First-principles data

* LuAuIn (P6̄2m), r2SCAN-relaxed structure: LAK + Boltzmann transport with a constant relaxation time (remark: the same calculation in r2SCAN missed its lab check on Hall coefficients for a constant mean free path; so anisotropic that a polycrystal's value can lie far from the mean) weak-field ordinary Hall coefficient at 295 K with the magnetic field along the a axis 2.89 ×10⁻¹⁰ m³/C, low-field ordinary Hall coefficient R_H at 295 K for B ∥ c 78.1 ×10⁻¹⁰ m³/C, direction-averaged ordinary low-field Hall coefficient R_H at 295 K (negative for electrons) 28.0 ×10⁻¹⁰ m³/C
* B2 MgAg (Pm3̄m), r2SCAN-relaxed structure: HSE06 + Boltzmann transport with a constant relaxation time (remark: the same calculation in r2SCAN missed its lab check on Hall coefficients for a constant mean free path) normal Hall coefficient at 295 K (low field, negative for n-type conduction) -0.075 ×10⁻¹⁰ m³/C
* rock-salt ScAs (Fm-3m), r2SCAN structure: PBEsol + Boltzmann transport with a constant relaxation time (remark: the same calculation in r2SCAN missed its lab check on Hall coefficients for a constant mean free path; the mean Hall coefficient's sign depends on the scattering that is assumed) normal Hall coefficient at 295 K (low field, negative for n-type conduction) -0.055 ×10⁻¹⁰ m³/C
* Li₂AuTl (F4̄3m), r2SCAN-relaxed structure: HSE06 + Boltzmann transport with a constant mean free path (remark: the same calculation in r2SCAN missed its lab check; the lattice has imaginary phonons at 295 K in one or more functionals) normal Hall coefficient at 295 K (low field, negative for n-type conduction) 0.614 ×10⁻¹⁰ m³/C
* Y₅Pd₂In₄ (Pbam), crystal structure from r2SCAN, cell edges c, a, b in order of increasing length: HSE06 + Boltzmann transport with a constant mean free path (remark: the same calculation in r2SCAN missed its lab check; a component's sign depends on the scattering that is assumed; so anisotropic that a polycrystal's value can lie far from the mean) weak-field ordinary Hall coefficient at 295 K with the magnetic field along the a axis -3.49 ×10⁻¹⁰ m³/C, low-field ordinary Hall constant at 295 K for a field applied along the b direction (positive if hole-like) 0.761 ×10⁻¹⁰ m³/C, low-field ordinary Hall coefficient R_H at 295 K for B ∥ c -5.85 ×10⁻¹⁰ m³/C, direction-averaged ordinary low-field Hall coefficient R_H at 295 K (negative for electrons) -2.86 ×10⁻¹⁰ m³/C
* Sc₄Ir₇Ge₆ (Im3̄m), r2SCAN-relaxed structure: LAK + Boltzmann transport with a constant relaxation time (remark: the same calculation in r2SCAN missed its lab check on Hall coefficients for a constant mean free path) normal Hall coefficient at 295 K (low field, negative for n-type conduction) -2.31 ×10⁻¹⁰ m³/C
* HfIr₃B₄ (P6₃/m), r2SCAN-relaxed structure: r²SCAN+SOC + Boltzmann transport with a constant mean free path (remark: the same calculation in r2SCAN missed its lab check; so anisotropic that a polycrystal's value can lie far from the mean) weak-field ordinary Hall coefficient at 295 K with the magnetic field along the a axis -8.03 ×10⁻¹⁰ m³/C, low-field ordinary Hall coefficient R_H at 295 K for B ∥ c -0.544 ×10⁻¹⁰ m³/C, direction-averaged ordinary low-field Hall coefficient R_H at 295 K (negative for electrons) -5.54 ×10⁻¹⁰ m³/C
* Re₂N (P6₃/mmc), r2SCAN-relaxed structure: LAK + Boltzmann transport with a constant mean free path (remark: the same calculation in r2SCAN missed its lab check) weak-field ordinary Hall coefficient at 295 K with the magnetic field along the a axis -1.87 ×10⁻¹⁰ m³/C, low-field ordinary Hall coefficient R_H at 295 K for B ∥ c -2.17 ×10⁻¹⁰ m³/C, direction-averaged ordinary low-field Hall coefficient R_H at 295 K (negative for electrons) -1.97 ×10⁻¹⁰ m³/C
* HfPdGa (P-62c), r2SCAN structure: r²SCAN + Boltzmann transport with a constant relaxation time (remark: this method missed its lab check on Hall coefficients for a constant mean free path; so anisotropic that a polycrystal's value can lie far from the mean) weak-field ordinary Hall coefficient at 295 K with the magnetic field along the a axis -13.3 ×10⁻¹⁰ m³/C, low-field ordinary Hall coefficient R_H at 295 K for B ∥ c -10.2 ×10⁻¹⁰ m³/C, direction-averaged ordinary low-field Hall coefficient R_H at 295 K (negative for electrons) -12.2 ×10⁻¹⁰ m³/C
* La2IrIn8 (P4/mmm), r2SCAN structure: PBEsol + Boltzmann transport with a constant mean free path (remark: the same calculation in r2SCAN missed its lab check; so anisotropic that a polycrystal's value can lie far from the mean) weak-field ordinary Hall coefficient at 295 K with the magnetic field along the a axis -2.60 ×10⁻¹⁰ m³/C, low-field ordinary Hall coefficient R_H at 295 K for B ∥ c -5.01 ×10⁻¹⁰ m³/C, direction-averaged ordinary low-field Hall coefficient R_H at 295 K (negative for electrons) -3.40 ×10⁻¹⁰ m³/C
* Al₂NiSc (Cmcm), structure optimized with r2SCAN, axes chosen so that b > c > a: LAK + Boltzmann transport with a constant relaxation time (remark: the same calculation in r2SCAN missed its lab check on Hall coefficients for a constant mean free path; a component's sign depends on the scattering that is assumed; so anisotropic that a polycrystal's value can lie far from the mean) weak-field ordinary Hall coefficient at 295 K with the magnetic field along the a axis -0.040 ×10⁻¹⁰ m³/C, low-field ordinary Hall constant at 295 K for a field applied along the b direction (positive if hole-like) 2.00 ×10⁻¹⁰ m³/C, low-field ordinary Hall coefficient R_H at 295 K for B ∥ c 2.35 ×10⁻¹⁰ m³/C, direction-averaged ordinary low-field Hall coefficient R_H at 295 K (negative for electrons) 1.44 ×10⁻¹⁰ m³/C
* Sc₃Rh₅B₂ (P4/mbm), r2SCAN-relaxed structure: r²SCAN + Boltzmann transport with a constant mean free path (remark: this method missed its lab check; so anisotropic that a polycrystal's value can lie far from the mean) weak-field ordinary Hall coefficient at 295 K with the magnetic field along the a axis 6.44 ×10⁻¹⁰ m³/C, low-field ordinary Hall coefficient R_H at 295 K for B ∥ c 18.0 ×10⁻¹⁰ m³/C, direction-averaged ordinary low-field Hall coefficient R_H at 295 K (negative for electrons) 10.3 ×10⁻¹⁰ m³/C
* half-Heusler ZrNiBi: r²SCAN + Boltzmann transport with electron-phonon scattering (remark: this method missed its lab check on Hall coefficients for a constant mean free path) normal Hall coefficient at 295 K (low field, negative for n-type conduction) -2.92 ×10⁻¹⁰ m³/C, μ_Hall (T = 295 K, e-ph scattering only) 5.5 cm2/V·s
* ScPdSi (Pnma), r²SCAN meta-GGA geometry, axes labelled c, a, b from longest to shortest: r²SCAN + Boltzmann transport with a constant relaxation time (remark: this method missed its lab check on Hall coefficients for a constant mean free path; so anisotropic that a polycrystal's value can lie far from the mean) weak-field ordinary Hall coefficient at 295 K with the magnetic field along the a axis 5.15 ×10⁻¹⁰ m³/C, low-field ordinary Hall constant at 295 K for a field applied along the b direction (positive if hole-like) 2.94 ×10⁻¹⁰ m³/C, low-field ordinary Hall coefficient R_H at 295 K for B ∥ c 4.63 ×10⁻¹⁰ m³/C, direction-averaged ordinary low-field Hall coefficient R_H at 295 K (negative for electrons) 4.24 ×10⁻¹⁰ m³/C
* rutile PtO₂, r2SCAN-relaxed structure: r²SCAN+SOC + Boltzmann transport with a constant relaxation time (remark: the same calculation in r2SCAN missed its lab check on Hall coefficients for a constant mean free path; it has a gap, or nearly one, in some functional, so may be no metal; the lattice has imaginary phonons at 295 K in one or more functionals; a component's sign depends on the scattering that is assumed) weak-field ordinary Hall coefficient at 295 K with the magnetic field along the a axis -29.9 ×10⁻¹⁰ m³/C, low-field ordinary Hall coefficient R_H at 295 K for B ∥ c -19.3 ×10⁻¹⁰ m³/C, direction-averaged ordinary low-field Hall coefficient R_H at 295 K (negative for electrons) -26.4 ×10⁻¹⁰ m³/C
* AlB2-type YB2 (P6/mmm), r2SCAN structure: PBEsol + Boltzmann transport with a constant relaxation time (remark: the same calculation in r2SCAN missed its lab check on Hall coefficients for a constant mean free path; the mean Hall coefficient's sign depends on the scattering that is assumed) weak-field ordinary Hall coefficient at 295 K with the magnetic field along the a axis 1.39 ×10⁻¹⁰ m³/C, low-field ordinary Hall coefficient R_H at 295 K for B ∥ c -0.074 ×10⁻¹⁰ m³/C, direction-averaged ordinary low-field Hall coefficient R_H at 295 K (negative for electrons) 0.899 ×10⁻¹⁰ m³/C
* CaPdSn (Pnma), r²SCAN meta-GGA geometry, axes labelled c, a, b from longest to shortest: PBEsol + Boltzmann transport with a constant mean free path (remark: the same calculation in r2SCAN missed its lab check) weak-field ordinary Hall coefficient at 295 K with the magnetic field along the a axis 0.955 ×10⁻¹⁰ m³/C, low-field ordinary Hall constant at 295 K for a field applied along the b direction (positive if hole-like) -3.25 ×10⁻¹⁰ m³/C, low-field ordinary Hall coefficient R_H at 295 K for B ∥ c -3.86 ×10⁻¹⁰ m³/C, direction-averaged ordinary low-field Hall coefficient R_H at 295 K (negative for electrons) -2.05 ×10⁻¹⁰ m³/C
* Pd5Pb3 (C2/c), r2SCAN structure, axes c < b < a: r²SCAN + Boltzmann transport with a constant relaxation time (remark: this method missed its lab check on Hall coefficients for a constant mean free path) direction-averaged ordinary low-field Hall coefficient R_H at 295 K (negative for electrons) -0.992 ×10⁻¹⁰ m³/C
* MgCu4In (F-43m), r2SCAN structure: LAK + Boltzmann transport with a constant mean free path (remark: the same calculation in r2SCAN missed its lab check; the mean Hall coefficient's sign depends on the scattering that is assumed) normal Hall coefficient at 295 K (low field, negative for n-type conduction) 0.812 ×10⁻¹⁰ m³/C
* ScNi₂Si₂ (I4/mmm), r2SCAN-relaxed structure: r²SCAN + Boltzmann transport with a constant relaxation time (remark: this method missed its lab check on Hall coefficients for a constant mean free path) weak-field ordinary Hall coefficient at 295 K with the magnetic field along the a axis 1.29 ×10⁻¹⁰ m³/C, low-field ordinary Hall coefficient R_H at 295 K for B ∥ c -1.06 ×10⁻¹⁰ m³/C, direction-averaged ordinary low-field Hall coefficient R_H at 295 K (negative for electrons) 0.506 ×10⁻¹⁰ m³/C
* cubic Laves phase SrPd₂, r2SCAN-relaxed structure: r²SCAN+SOC + Boltzmann transport with a constant relaxation time (remark: the same calculation in r2SCAN missed its lab check on Hall coefficients for a constant mean free path; the mean Hall coefficient's sign depends on the scattering that is assumed) normal Hall coefficient at 295 K (low field, negative for n-type conduction) 0.359 ×10⁻¹⁰ m³/C
* AuAl (P21/m), r2SCAN structure, axes b < a < c: HSE06 + Boltzmann transport with a constant relaxation time (remark: the same calculation in r2SCAN missed its lab check on Hall coefficients for a constant mean free path; a component's sign depends on the scattering that is assumed; so anisotropic that a polycrystal's value can lie far from the mean) direction-averaged ordinary low-field Hall coefficient R_H at 295 K (negative for electrons) -0.093 ×10⁻¹⁰ m³/C
* Y₂Ni₁₂P₇ (P6̄), r2SCAN-relaxed structure: r²SCAN + Boltzmann transport with a constant mean free path (remark: this method missed its lab check; so anisotropic that a polycrystal's value can lie far from the mean) weak-field ordinary Hall coefficient at 295 K with the magnetic field along the a axis 2.08 ×10⁻¹⁰ m³/C, low-field ordinary Hall coefficient R_H at 295 K for B ∥ c 7.14 ×10⁻¹⁰ m³/C, direction-averaged ordinary low-field Hall coefficient R_H at 295 K (negative for electrons) 3.77 ×10⁻¹⁰ m³/C
* parkerite-type Ni₃Bi₂Se₂, DFT structure at the r2SCAN level, a axis longest and c shortest: LAK + Boltzmann transport with a constant mean free path (remark: the same calculation in r2SCAN missed its lab check) direction-averaged ordinary low-field Hall coefficient R_H at 295 K (negative for electrons) 2.08 ×10⁻¹⁰ m³/C